Compound	Symmetry	System	Theory	Remark	Result
aluminum nitride	-	Er at the Al position (Er_Al), electrically neutral, 1x10^20 defects/cc	PBEsol (partly with r²SCAN force constants) + T-matrix and Boltzmann transport	the same calculation in r2SCAN missed its lab check	mean phonon-defect scattering rate from the force-constant change alone (2 THz) 0.80 ns⁻¹; mean phonon-defect scattering rate from the force-constant change alone (3 THz) 5.3 ns⁻¹; mean phonon-defect scattering rate from the force-constant change alone (4 THz) 28 ns⁻¹; mean phonon-defect scattering rate from the force-constant change alone (6 THz) 160 ns⁻¹; mean phonon-defect scattering rate from the force-constant change alone (8 THz) 70 ns⁻¹; mean phonon-defect scattering rate from the force-constant change alone (12 THz) 19 ns⁻¹
α-alumina	R-3c	Rh at the Al position (Rh_Al), electrically neutral, 1x10^20 defects/cc	r²SCAN + T-matrix and Boltzmann transport	this method missed its lab check	mean phonon-defect scattering rate from the force-constant change alone (2 THz) 0.19 ns⁻¹; mean phonon-defect scattering rate from the force-constant change alone (3 THz) 1.0 ns⁻¹; mean phonon-defect scattering rate from the force-constant change alone (4 THz) 3.2 ns⁻¹; mean phonon-defect scattering rate from the force-constant change alone (6 THz) 16 ns⁻¹; mean phonon-defect scattering rate from the force-constant change alone (8 THz) 32 ns⁻¹; mean phonon-defect scattering rate from the force-constant change alone (12 THz) 75 ns⁻¹
beta-silicon nitride	P63/m	Sb at the Si position (Sb_Si), defects of charge +1 at 1 × 10²⁰ cm⁻³, no scattering by free electrons or holes	HSE06 (partly with r²SCAN force constants) + T-matrix and Boltzmann transport	the same calculation in r2SCAN missed its lab check on dopants that give free carriers; the defect's scattering is probably a little low; this method makes the pure crystal's conductivity far too high	mean phonon-defect scattering rate from the force-constant change alone (2 THz) 0.24 ns⁻¹; mean phonon-defect scattering rate from the force-constant change alone (3 THz) 3.6 ns⁻¹; mean phonon-defect scattering rate from the force-constant change alone (4 THz) 5.5 ns⁻¹; mean phonon-defect scattering rate from the force-constant change alone (6 THz) 40 ns⁻¹; mean phonon-defect scattering rate from the force-constant change alone (8 THz) 93 ns⁻¹; mean phonon-defect scattering rate from the force-constant change alone (12 THz) 91 ns⁻¹
diamond (carbon)	-	interstitial Fe atom (Fe_i), defects of charge -2 at 1 × 10²⁰ cm⁻³, no scattering by free electrons or holes	PBEsol (partly with r²SCAN force constants) + T-matrix and Boltzmann transport	the same calculation in r2SCAN missed its lab check on dopants that give free carriers; from a small supercell, whose images affect the defect strongly	mean phonon-defect scattering rate from the force-constant change alone (4 THz) 1.0 ns⁻¹; mean phonon-defect scattering rate from the force-constant change alone (6 THz) 6.2 ns⁻¹; mean phonon-defect scattering rate from the force-constant change alone (8 THz) 25 ns⁻¹; mean phonon-defect scattering rate from the force-constant change alone (12 THz) 160 ns⁻¹; mean phonon-defect scattering rate from the force-constant change alone (16 THz) 260 ns⁻¹; mean phonon-defect scattering rate from the force-constant change alone (24 THz) 210 ns⁻¹
monoclinic zirconia	-	Ga at the Zr position (Ga_Zr), defects of charge -1 at 1 × 10²⁰ cm⁻³, no scattering by free electrons or holes	HSE06 (partly with r²SCAN force constants) + T-matrix and Boltzmann transport	the same calculation in r2SCAN missed its lab check on dopants that give free carriers; the defect's scattering is probably a little low; the host's anharmonic force constants fit less well than usual	mean phonon-defect scattering rate from the force-constant change alone (1.5 THz) 2.1 ns⁻¹; mean phonon-defect scattering rate from the force-constant change alone (2 THz) 9.5 ns⁻¹; mean phonon-defect scattering rate from the force-constant change alone (3 THz) 98 ns⁻¹; mean phonon-defect scattering rate from the force-constant change alone (4 THz) 110 ns⁻¹; mean phonon-defect scattering rate from the force-constant change alone (6 THz) 88 ns⁻¹; mean phonon-defect scattering rate from the force-constant change alone (8 THz) 120 ns⁻¹
beta-silicon carbide	-	Mg at the C position (Mg_C), q = +4, Mg relaxed into a vacancy–Mg_i-like complex, phonon–electron scattering omitted, n_def = 1 × 10^20 cm^-3	PBEsol (partly with r²SCAN force constants) + T-matrix and Boltzmann transport	the same calculation in r2SCAN missed its lab check on dopants that give free carriers; the defect's scattering is probably a little low; from a small supercell, whose images affect the defect strongly	mean phonon-defect scattering rate from the force-constant change alone (2 THz) 1.1 ns⁻¹; mean phonon-defect scattering rate from the force-constant change alone (3 THz) 13 ns⁻¹; mean phonon-defect scattering rate from the force-constant change alone (4 THz) 360 ns⁻¹; mean phonon-defect scattering rate from the force-constant change alone (6 THz) 110 ns⁻¹; mean phonon-defect scattering rate from the force-constant change alone (8 THz) 150 ns⁻¹; mean phonon-defect scattering rate from the force-constant change alone (12 THz) 150 ns⁻¹
MgO	Fm-3m	Co on Mg's site, charge +1, no free-carrier scattering, 1e20 defects/cm³	r²SCAN + T-matrix and Boltzmann transport	this method missed its lab check on dopants that give free carriers; the defect's scattering is probably a little low	mean phonon-defect scattering rate from the force-constant change alone (2 THz) 0.012 ns⁻¹; mean phonon-defect scattering rate from the force-constant change alone (3 THz) 0.078 ns⁻¹; mean phonon-defect scattering rate from the force-constant change alone (4 THz) 0.41 ns⁻¹; mean phonon-defect scattering rate from the force-constant change alone (6 THz) 6.1 ns⁻¹; mean phonon-defect scattering rate from the force-constant change alone (8 THz) 41 ns⁻¹; mean phonon-defect scattering rate from the force-constant change alone (12 THz) 79 ns⁻¹
indium arsenide	-	O at the As position (O_As), defects of charge +1 at 1 × 10²⁰ cm⁻³, no scattering by free electrons or holes	r²SCAN + T-matrix and Boltzmann transport	this method missed its lab check on dopants that give free carriers; the defect's scattering is probably a little low; the host's gap nearly or wholly closes in this functional; rough, as an atom is too loosely held to be harmonic	mean phonon-defect scattering rate from the force-constant change alone (0.5 THz) 21 ns⁻¹; mean phonon-defect scattering rate from the force-constant change alone (1 THz) 16 ns⁻¹; mean phonon-defect scattering rate from the force-constant change alone (1.5 THz) 37 ns⁻¹; mean phonon-defect scattering rate from the force-constant change alone (2 THz) 67 ns⁻¹
cubic boron arsenide	-	interstitial Ni atom (Ni_i), electrically neutral, 1x10^20 defects/cc	PBEsol (partly with r²SCAN force constants) + T-matrix and Boltzmann transport	the same calculation in r2SCAN missed its lab check	mean phonon-defect scattering rate from the force-constant change alone (1.5 THz) 0.50 ns⁻¹; mean phonon-defect scattering rate from the force-constant change alone (2 THz) 1.9 ns⁻¹; mean phonon-defect scattering rate from the force-constant change alone (3 THz) 22 ns⁻¹; mean phonon-defect scattering rate from the force-constant change alone (4 THz) 86 ns⁻¹; mean phonon-defect scattering rate from the force-constant change alone (6 THz) 34 ns⁻¹; mean phonon-defect scattering rate from the force-constant change alone (8 THz) 56 ns⁻¹
bixbyite In2O3	Ia-3	Sb on In's site, S6-symmetric In site, charge +2, no free-carrier scattering, 1e20 defects/cm³	PBEsol (partly with r²SCAN force constants) + T-matrix and Boltzmann transport	the same calculation in r2SCAN missed its lab check on dopants that give free carriers; the defect's scattering is probably a little low	mean phonon-defect scattering rate from the force-constant change alone (0.5 THz) 0.0072 ns⁻¹; mean phonon-defect scattering rate from the force-constant change alone (1 THz) 0.12 ns⁻¹; mean phonon-defect scattering rate from the force-constant change alone (1.5 THz) 0.62 ns⁻¹; mean phonon-defect scattering rate from the force-constant change alone (2 THz) 2.1 ns⁻¹; mean phonon-defect scattering rate from the force-constant change alone (3 THz) 23 ns⁻¹; mean phonon-defect scattering rate from the force-constant change alone (4 THz) 43 ns⁻¹
rutile SnO2	P42/mnm	Ti on Sn's site, neutral, 1e20 defects/cm³	HSE06 (partly with r²SCAN force constants) + T-matrix and Boltzmann transport	the same calculation in r2SCAN missed its lab check	mean phonon-defect scattering rate from the force-constant change alone (1.5 THz) 0.074 ns⁻¹; mean phonon-defect scattering rate from the force-constant change alone (2 THz) 0.40 ns⁻¹; mean phonon-defect scattering rate from the force-constant change alone (3 THz) 41 ns⁻¹; mean phonon-defect scattering rate from the force-constant change alone (4 THz) 36 ns⁻¹; mean phonon-defect scattering rate from the force-constant change alone (6 THz) 16 ns⁻¹; mean phonon-defect scattering rate from the force-constant change alone (8 THz) 52 ns⁻¹
aluminum arsenide	-	W at the Al position (W_Al), defect density 1e20 cm-3, +1 charge state, 2 unpaired spins, electron-phonon scattering not included	PBEsol (partly with r²SCAN force constants) + T-matrix and Boltzmann transport	the same calculation in r2SCAN missed its lab check on dopants that give free carriers; the defect's scattering is probably a little low; leaves out scattering by the defect's spin or reorientation	mean phonon-defect scattering rate from the force-constant change alone (0.5 THz) 0.014 ns⁻¹; mean phonon-defect scattering rate from the force-constant change alone (1 THz) 0.28 ns⁻¹; mean phonon-defect scattering rate from the force-constant change alone (1.5 THz) 2.0 ns⁻¹; mean phonon-defect scattering rate from the force-constant change alone (2 THz) 12 ns⁻¹; mean phonon-defect scattering rate from the force-constant change alone (3 THz) 30 ns⁻¹; mean phonon-defect scattering rate from the force-constant change alone (4 THz) 39 ns⁻¹
bromellite (beryllium oxide)	-	P at the O position (P_O), charge state q = 0, spin S = 1/2, defect density 1×10²⁰ cm⁻³	r²SCAN + T-matrix and Boltzmann transport	this method missed its lab check; leaves out scattering by the defect's spin or reorientation; the change in the bonds probably reaches beyond the atoms calculated	mean phonon-defect scattering rate from the force-constant change alone (3 THz) 14 ns⁻¹; mean phonon-defect scattering rate from the force-constant change alone (4 THz) 73 ns⁻¹; mean phonon-defect scattering rate from the force-constant change alone (6 THz) 210 ns⁻¹; mean phonon-defect scattering rate from the force-constant change alone (8 THz) 170 ns⁻¹; mean phonon-defect scattering rate from the force-constant change alone (12 THz) 130 ns⁻¹; mean phonon-defect scattering rate from the force-constant change alone (16 THz) 130 ns⁻¹
wurtzite ZnO	P63mc	P on O's site, charge -1, no free-carrier scattering, 1e20 defects/cm³	HSE06 (partly with r²SCAN force constants) + T-matrix and Boltzmann transport	the same calculation in r2SCAN missed its lab check on dopants that give free carriers; the defect's scattering is probably a little low; the change in the bonds probably reaches beyond the atoms calculated; the longest shear waves are probably too slow	mean phonon-defect scattering rate from the force-constant change alone (0.5 THz) 0.032 ns⁻¹; mean phonon-defect scattering rate from the force-constant change alone (1 THz) 0.50 ns⁻¹
β-gallium oxide	C2/m	interstitial Li atom (Li_i), defects of charge +1 at 1 × 10²⁰ cm⁻³, no scattering by free electrons or holes	PBEsol (partly with r²SCAN force constants) + T-matrix and Boltzmann transport	the same calculation in r2SCAN missed its lab check on dopants that give free carriers; the defect's scattering is probably a little low	mean phonon-defect scattering rate from the force-constant change alone (1.5 THz) 1.7 ns⁻¹; mean phonon-defect scattering rate from the force-constant change alone (2 THz) 13 ns⁻¹; mean phonon-defect scattering rate from the force-constant change alone (3 THz) 47 ns⁻¹; mean phonon-defect scattering rate from the force-constant change alone (4 THz) 61 ns⁻¹; mean phonon-defect scattering rate from the force-constant change alone (6 THz) 66 ns⁻¹
gallium arsenide	-	interstitial Na atom (Na_i), defects of charge +1 at 1 × 10²⁰ cm⁻³, no scattering by free electrons or holes	r²SCAN + T-matrix and Boltzmann transport	this method missed its lab check on dopants that give free carriers; the defect's scattering is probably a little low	mean phonon-defect scattering rate from the force-constant change alone (0.5 THz) 0.0088 ns⁻¹; mean phonon-defect scattering rate from the force-constant change alone (1 THz) 0.18 ns⁻¹; mean phonon-defect scattering rate from the force-constant change alone (1.5 THz) 1.4 ns⁻¹; mean phonon-defect scattering rate from the force-constant change alone (2 THz) 18 ns⁻¹; mean phonon-defect scattering rate from the force-constant change alone (3 THz) 68 ns⁻¹; mean phonon-defect scattering rate from the force-constant change alone (4 THz) 14 ns⁻¹